Calculated properties

Calculations on P trapped at a vacancy of Co in CoAl (space group #221) (P next to 8 Al and 6 Co) with r2SCAN (remark: run without spin, though r2SCAN would give the crystal moments) yield an energy quantum of the softest of the three localised phosphorus vibrations with the host held fixed of 32 meV, an intermediate ħω of the three localized P modes in a rigid host lattice of 32 meV and a vibrational quantum hν of P in a rigid host (stiffest of three modes) of 32 meV.
With RPBE, we obtain for P migration by the interstitial mechanism in Co (space group P63/mmc) (ferromagnetic, at the highest saddle for diffusion within the (001) plane, P next to 6 Co, host Co displaced off the lattice sites) a lower vibrational energy ħω of P perpendicular to the migration path (host atoms fixed) of 39 meV and an energy ħω of the higher of the two P modes transverse to the diffusion path (frozen lattice) of 71 meV.